{"formula": "orthorhombic Li₅PS₄Cl₂", "sg": "Amm2", "case": "-0.75% axial strain in the [010] direction", "xc": "TPSS", "conduction-band effective mass [m₀]": 1.22}
{"formula": "orthorhombic Ti₂SnO₆", "sg": "C222", "xc": "GGA-PBE", "remark": "doubtful", "conduction-band effective mass [m₀]": 1.68}
{"formula": "MgGeO3", "sg": "I4/mcm", "case": "at 10 GPa", "xc": "DFT-LDA", "conduction-band effective mass [m₀]": 0.34}
{"formula": "aktashite (Hg₃Cu₆As₄S₁₂)", "xc": "r2SCAN+D3(BJ)", "conduction-band effective mass [m₀]": 0.14}
{"formula": "rhombohedral LiNaAs₂F₁₂", "sg": "R3̄m", "xc": "GGA-PBE", "conduction-band effective mass [m₀]": 1.01}
{"formula": "AlGaS3", "sg": "R32", "xc": "DFT-LDA", "conduction-band effective mass [m₀]": 0.43}
{"formula": "monoclinic GeSiAs₂O", "sg": "Cc", "xc": "GGA-PBEsol", "conduction-band effective mass [m₀]": 0.34}
{"formula": "WMo3Te8", "sg": "P-6m2", "case": "+3% uniaxial strain along [1-100], other dimensions held", "xc": "r2SCAN+rVV10", "conduction-band effective mass [m₀]": 0.80}
{"formula": "orthorhombic Hf₂SnZrSi₄O₁₆", "sg": "Immm", "xc": "r2SCAN+D3(BJ)-ATM", "conduction-band effective mass [m₀]": 0.79}
{"formula": "monoclinic ordered SnSe₁.₂₅S₀.₇₅", "sg": "Cm", "case": "+4.5% axial strain in the [001] direction", "xc": "r2SCAN+D3(BJ)", "remark": "doubtful", "conduction-band effective mass [m₀]": 0.46}
{"formula": "Na2SiO3", "sg": "Cmc21", "case": "-1.2% biaxial strain in the (010) plane", "xc": "GGA-PBEsol", "conduction-band effective mass [m₀]": 0.46}
{"formula": "InGaAl2O6", "sg": "R3", "case": "-1.2% biaxial strain in the (0001) plane", "xc": "GGA-PBE", "conduction-band effective mass [m₀]": 0.32}
{"formula": "monoclinic Al₃GaZn₆O₁₂", "sg": "Cm", "case": "-2% axial strain in the [001] direction", "xc": "GGA-PBE", "conduction-band effective mass [m₀]": 0.25}
{"formula": "rhombohedral CaCNP", "sg": "R3m", "xc": "GGA-PBEsol", "conduction-band effective mass [m₀]": 1.09}
{"formula": "GaAlO3", "sg": "Cm", "xc": "GGA-PBE", "conduction-band effective mass [m₀]": 0.32}
{"formula": "monoclinic NbTaLu₂O₈", "sg": "P2", "case": "ε_biax = +2.4% in the (010) plane", "xc": "GGA-PBE", "conduction-band effective mass [m₀]": 4.34}
{"formula": "tetragonal AlInCu₂Se₄", "sg": "I4̄", "case": "-1.5% axial strain in the [100] direction", "xc": "GGA-PBEsol", "remark": "doubtful: the gap is so narrow that the bands may be inverted", "conduction-band effective mass [m₀]": 0.04}
{"formula": "Sn4SSe2Te", "sg": "Pm", "xc": "LAK", "remark": "doubtful", "conduction-band effective mass [m₀]": 0.25}
{"formula": "rhombohedral Sn₂ZnMgO₆", "sg": "R3", "case": "at a pressure of 6 GPa", "xc": "GGA-PBEsol", "conduction-band effective mass [m₀]": 0.25}
{"formula": "orthorhombic SnZrSr₂O₆", "sg": "Amm2", "xc": "GGA-PBEsol", "conduction-band effective mass [m₀]": 0.32}
{"formula": "monoclinic SnHfSr₂N₄", "sg": "C2/m", "xc": "revPBE", "conduction-band effective mass [m₀]": 0.18}
{"formula": "tetragonal Ti₂LaKO₆", "sg": "P4/mmm", "xc": "GGA-PBE", "conduction-band effective mass [m₀]": 0.57}
{"formula": "monoclinic NaHHf₂O₅", "sg": "Cm", "xc": "GGA-PBE", "conduction-band effective mass [m₀]": 0.62}
{"formula": "tetragonal WTiO₅", "sg": "I4mm", "xc": "GGA-PBEsol", "remark": "doubtful", "conduction-band effective mass [m₀]": 0.36}
{"formula": "arsenopyrite (iron arsenide sulfide)", "case": "strained +6.75% in shear between [100] and [010]", "xc": "rSCAN", "conduction-band effective mass [m₀]": 2.95}
{"formula": "trigonal GaScCu₂O₄", "sg": "P3̄m1", "xc": "GGA-PBEsol", "conduction-band effective mass [m₀]": 0.47}
{"formula": "trigonal AlZnLiF₆", "sg": "P312", "xc": "GGA-PBE", "conduction-band effective mass [m₀]": 0.57}
{"formula": "trigonal Ta₂SrBa₃O₉", "sg": "P3̄m1", "xc": "GLLB-SC", "conduction-band effective mass [m₀]": 0.91}
{"formula": "monoclinic LaTaO₄ (lanthanum orthotantalate)", "sg": "P2/c", "case": "same cell size and shape as YTaO₄", "xc": "r²SCAN", "conduction-band effective mass [m₀]": 1.50}
{"formula": "rhombohedral Ga₂InScO₆", "sg": "R3", "case": "ε_biax = +1.5% in the (0001) plane", "xc": "GGA-PBEsol", "conduction-band effective mass [m₀]": 0.28}
{"formula": "rhombohedral ordered Sc₀.₅In₀.₅N", "sg": "R3̄m", "xc": "DFT-LDA", "conduction-band effective mass [m₀]": 0.70}
{"formula": "BaSrZr2O6", "sg": "Amm2", "case": "+2.4% biaxial strain in the (100) plane", "xc": "GGA-PBE", "conduction-band effective mass [m₀]": 0.69}